As1 Cs1 Li4 P1 Rb1 (Pmm2)
functional: r²SCAN
highest Γ-point phonon frequency of the simulation cell: 461.1 1/cm
mixing energy relative to CsRbLi₄As₂ and CsRbLi₄P₂ in the Pmm2 structure: 2.072 meV per atom

CaCd2In (Fm-3m)
functional: PBEsol
formation enthalpy: -0.29 eV per atom

O3 Sb2 Zr3 (Cmcm)
functional: r²SCAN+D3(BJ)-ATM
formation enthalpy: -1.93 eV per atom

SrThF6 (R-3)
functional: PBEsol
effective mass of electrons: 0.66 mₑ

As2 Cu3 Mo1 (P4̄m2)
functional: PET-OMat-S (machine-learned potential)
volume per atom: 15.0 Å³/atom

Ba2SrPbTe3S (Pm)
functional: LDA (VWN)
remark: doubtful: it includes the strain energy of another functional's geometry
mixing energy relative to Ba₂SrPbTe₄ and Ba₂SrPbS₄ in the P2/m structure: 24.53 meV per atom

Ag3 Si2 Sr1 (P6/mmm)
functional: r²SCAN
electronic DOS in a window of about ±0.2 eV centered on the Fermi energy: 0.462 states/eV per atom
direction-averaged Drude plasma frequency: 5.400 eV
ħω_p,ab: 5.167 eV
free-carrier plasma energy in the c direction: 5.840 eV
product of resistivity and electron mean free path, averaged over directions: 12.53 10⁻¹⁶ Ω m²
(ρλ)_ab: 12.70 10⁻¹⁶ Ω m²

Cs1 O1 Rb1 (F4̄3m)
functional: PBEsol
formation enthalpy: -0.99 eV per atom